Simulation summary

formula & case & functional & remark & result \\
\hline
Si2Cl6(ads) on surface-fluorinated monoclinic-phase HfO2(-111) with 18.3 F per 100 Å² & coverage 0.76 per nm², intact & HSE06-D3//r2SCAN+rVV10 & not checked against measurements; the surface is metastable, as it has a lower form & E_ad (negative values indicate attraction to the surface) -0.73 eV \\
Ir(MeCp)(cod) adsorbed on Ir(211) & cod: 1,5-cyclooctadiene & r2SCAN+rVV10//rev-vdW-DF2 & the same calculation in rev-vdW-DF2 missed its lab check & adsorption energy, with more negative values meaning stronger binding -5.07 eV; formation energy (reference species: Ir(s), CH4(g), H2(g)) 11.52 eV \\
atomic Cl adsorbed on α-cristobalite SiO2(101) with 4.9 Cl per nm² & coverage 0.61 per nm² & HSE06-D3//r2SCAN+rVV10 & not checked against measurements & E_ad (negative values indicate attraction to the surface) -0.31 eV; adsorption energy relative to ½ Cl2 1.01 eV \\
benzaldehyde adsorbed on hydroxylated α-Al2O3(0001), with 15.3 bridging OH per nm² & coverage 0.73 per nm², intact & ωB97M-V//r2SCAN+rVV10 & not checked against measurements & E_ad (negative values indicate attraction to the surface) -0.88 eV \\
CH4 on a fluorinated β-Ga2O3(010) slab with 2.9 terminal and 8.7 bridging F per square nanometre & coverage 0.73 per nm², intact & RPBE-D3//r2SCAN+rVV10 & not checked against measurements; the surface is metastable, as it has a lower form & E_ad (negative values indicate attraction to the surface) -0.17 eV \\
SiI4 adsorbed on the (0001) face of β-Si3N4 carrying 6.0 × 10¹⁴ cm⁻² NH2 and 6.0 × 10¹⁴ cm⁻² NH & coverage 0.67 per nm², intact & rev-vdW-DF2//r2SCAN+rVV10 & not checked against measurements & E_ad (negative values indicate attraction to the surface) -0.47 eV \\
F/AlN(0001) (top Al atoms 3/4 OH, 1/4 H2O) & coverage 1.00 per nm² & rev-vdW-DF2//r2SCAN+rVV10 & not checked against measurements; the slab has an unscreened polarization field; the surface is metastable, as it has a lower form; a bond of the surface opens & E_ad (negative values indicate attraction to the surface) -2.21 eV; adsorption energy relative to ½ F2 -1.03 eV \\
HfCp(NMe2)3 adsorbed on bare W(110) & coverage 0.88 per nm², intact & rev-vdW-DF2 & the same calculation in r2SCAN+rVV10 missed its lab check & E_ad (negative values indicate attraction to the surface) -3.05 eV \\
HCl/θ-CuAl2(001) (Al termination, Cl precoverage 5.5 nm⁻²) & 1.46 nm² cell & rev-vdW-DF2 & this method missed its lab check on clean surfaces; an adsorbed state may be short-lived & adsorption energy, with more negative values meaning stronger binding -0.36 eV \\
NH2 adsorbed on a bare In0.5Ga0.5As(110) slab & coverage 0.69 per nm², intact & RPBE-D3//r2SCAN+rVV10 & the same calculation in r2SCAN+rVV10 missed its lab check; the alloy is an ordered stand-in & E_ad (negative values indicate attraction to the surface) -1.68 eV \\
SiH3(NiPr2) adsorbed on bare anatase TiO2(101) & coverage 0.86 per nm², intact & rev-vdW-DF2//r2SCAN+rVV10 & not checked against measurements & E_ad (negative values indicate attraction to the surface) -0.75 eV \\
SiH3CH3 adsorbed on (112)-oriented, Si-terminated tetragonal MoSi2 after prior adsorption of 14.5 F atoms/nm² & 1.24 nm² cell & rev-vdW-DF2 & this method missed its lab check on clean surfaces; the surface itself rearranges; the layer has a lower arrangement that the search missed; may include a further rebuilding of the surface & adsorption energy, with more negative values meaning stronger binding -0.26 eV; coverage-induced change in adsorption energy from the clean surface (positive if weaker) 0.05 eV \\
CH4 adsorbed on Si-terminated Mo5Si3(110) & - & RPBE//rev-vdW-DF2 & the same calculation in rev-vdW-DF2 missed its lab check & adsorption energy, with more negative values meaning stronger binding 0.06 eV \\
CH3CN on the (111) surface of nickel & - & RPBE//rev-vdW-DF2 & the same calculation in rev-vdW-DF2 missed its lab check & adsorption energy, with more negative values meaning stronger binding -0.54 eV; formation energy E_f with respect to gaseous CH4, NH3 and H2 2.95 eV \\
(3-dimethylaminopropyl)dimethylindium adsorbed on fluorinated bixbyite In2O3(111), with 10.1 F per nm² & coverage 0.56 per nm², intact & RPBE-D3//r2SCAN+rVV10 & not checked against measurements; partly dissociated, with a bond stretched by over 18%; one of several forms of this termination; a bond of the surface opens & E_ad (negative values indicate attraction to the surface) -2.11 eV \\
acetic acid adsorbed on hydroxylated monoclinic ZrO2(-111), with 4.5 bridging OH per nm² & coverage 0.75 per nm², intact & ωB97M-V//r2SCAN+rVV10 & not checked against measurements; at best metastable, as a reacted form is lower in r2SCAN+rVV10; a bond of the surface opens & E_ad (negative values indicate attraction to the surface) -1.49 eV \\
Ru(dmbd)(CO)3 adsorbed on Ru(0001) precovered with 10.1 H per nm² & 1.59 nm² cell, dmbd: 2,3-dimethylbutadiene & rev-vdW-DF2 & this method missed its lab check on clean surfaces; the search may have missed a lower arrangement of the layer & adsorption energy, with more negative values meaning stronger binding -3.12 eV \\
PF3 adsorbed on the Al/Ir-terminated IrAl(110) surface & - & optB88-vdW//rev-vdW-DF2 & the same calculation in rev-vdW-DF2 missed its lab check & adsorption energy, with more negative values meaning stronger binding -1.92 eV; formation energy E_f with respect to gaseous HF, PH3 and H2 -3.46 eV \\
C2H4(ads) on clean Co(0001) & coverage 1.19 per nm², intact & r2SCAN+rVV10 & this method missed its lab check & E_ad (negative values indicate attraction to the surface) -1.38 eV \\
cyclo[CH(CH3)CH2CH2CH2CH2] adsorbed on Sc/Si-terminated ScSi(010) (axes c < a < b) & - & rev-vdW-DF2 & this method missed its lab check & adsorption energy, with more negative values meaning stronger binding -0.66 eV; ΔE_form (ref. CH4(g) and H2(g)) 3.34 eV \\
atomic O adsorbed on Si0.5Ge0.5(100)-(2×1), with one Cl on each dimer atom & coverage 0.82 per nm² & RPBE-D3//r2SCAN+rVV10 & not checked against measurements; one random arrangement of the alloy; a bond of the surface opens & E_ad (negative values indicate attraction to the surface) -6.07 eV; adsorption energy relative to ½ O2 -3.17 eV \\
B2H6 adsorbed on bare cubic TaN(100), distorted & coverage 0.65 per nm², intact & vdW-DF2 & the same calculation in r2SCAN+rVV10 missed its lab check; the thin slab distorts; the surface is metastable, as it has a lower form; at best metastable, as a reacted form is lower in r2SCAN+rVV10 & E_ad (negative values indicate attraction to the surface) -0.35 eV \\
H2O adsorbed on Ge(100)-(2×1), with one SH and one H on each dimer, and every SH on the same side of the row & coverage 0.78 per nm², intact & rev-vdW-DF2//r2SCAN+rVV10 & not checked against measurements & E_ad (negative values indicate attraction to the surface) -0.40 eV \\
Mo(NMe2)4 adsorbed on diamond(100)-(2×1), with one H on each dimer atom & coverage 0.99 per nm², intact & r2SCAN+rVV10 & not checked against measurements & E_ad (negative values indicate attraction to the surface) -0.63 eV \\
NEt3 adsorbed on bare monoclinic WO3(001) & coverage 0.92 per nm², intact & r2SCAN+rVV10 & - & E_ad (negative values indicate attraction to the surface) -0.87 eV \\
H2O adsorbed on bare TiN(111), ending in Ti & coverage 1.08 per nm², intact & RPBE & the same calculation in r2SCAN+rVV10 missed its lab check; the slab's magnetism is unchecked; at best metastable, as a reacted form is lower in r2SCAN+rVV10 & E_ad (negative values indicate attraction to the surface) -0.47 eV \\
CH3Cl adsorbed on Ni-terminated δ-Ni2Si(100) (axes b < a < c) & - & r2SCAN+rVV10//rev-vdW-DF2 & the same calculation in rev-vdW-DF2 missed its lab check & adsorption energy, with more negative values meaning stronger binding -0.90 eV; formation energy E_f with respect to gaseous CH4, HCl and H2 0.04 eV \\
NH2 on hydroxyl-covered wurtzite ZnO (10-10) with μ1-OH, bridging OH and H2O densities of 3.0, 3.0 and 3.0 nm⁻², respectively & coverage 0.75 per nm², intact & r2SCAN+rVV10 & not checked against measurements & E_ad (negative values indicate attraction to the surface) -0.53 eV \\
ZnMe2 adsorbed on amorphous InGaZnO4 with 6.9 OH per nm² & coverage 0.86 per nm², intact & r2SCAN+rVV10 & not checked against measurements; one small patch, and a learned potential made the glass; the surface is metastable, as it has a lower form & E_ad (negative values indicate attraction to the surface) -1.02 eV \\
Si2H6 adsorbed on Mo(110) with an O precoverage of 10.7 nm⁻² & 1.12 nm² cell & r2SCAN+rVV10//rev-vdW-DF2 & the same calculation in rev-vdW-DF2 missed its lab check on clean surfaces; the layer rearranges into a higher form than its reference, and a lower one may exist; an adsorbate has partly split; an adsorbed state may be short-lived; it may split as it lands; the layer has a lower arrangement that the search missed & adsorption energy, with more negative values meaning stronger binding -1.32 eV \\
adsorbed HCl on Al-terminated Al3Ti(110) & - & rev-vdW-DF2 & this method missed its lab check & adsorption energy, with more negative values meaning stronger binding -0.25 eV \\
pyrrole adsorbed on bare Cu2O(111) & coverage 0.81 per nm², intact & ωB97M-V//r2SCAN+rVV10 & the surface is metastable, as it has a lower form & E_ad (negative values indicate attraction to the surface) -1.76 eV \\